First-principles data

* Ta2Mo4Fe7 in R-3m: GGA-PBE lattice parameter a 4.791 Å, lattice constant c 26.07 Å